DFT results

HSE06-D3(BJ)//r2SCAN+rVV10 gives the reaction In-O-H* + Hf(NMe2)4 → In-O-Hf(NMe2)3* + HNMe2 (next cycle's ligand exchange; following O-H* + InMe3 → O-InMe2* + CH4 and then O-InMe2* + H2O → O-InMe(OH)* + CH4 and then O-InMe(OH)* + H2O → O-In(OH)2* + CH4; the grafted In is bonded to one O and one OH of the surface) on SiO2(101) surface (α-cristobalite) bearing 4.9 OH/nm² as single silanols (1.63 nm² slab cell) (remark: r2SCAN+rVV10 missed its lab check on barriers; a barrierless path may exist; a lower path may exist) an activation barrier (from the adsorbed state) of 0.48 eV, a transition-state energy (relative to the separated reactants) of -1.73 eV, a reverse barrier (from the adsorbed products) of 1.09 eV and an overall barrier (largest rise from any state to a later one, desorption included) of 1.41 eV.

ωB97M-V//r2SCAN+rVV10 predicts that the reaction Si-H* + AlMe2(OiPr) → Si-AlMe(OiPr)* + CH4 (ligand exchange on a hydrogen-ended surface) on Si(100) (2×1) surface with two H per dimer, one on each dimer atom (1.18 nm² slab cell) (remark: not checked against measurements) has an activation barrier (from the adsorbed state) of 1.48 eV, a transition-state energy (relative to the separated reactants) of 0.84 eV, a reverse barrier (from the adsorbed products) of 1.85 eV and an overall barrier (largest rise from any state to a later one, desorption included) of 1.48 eV.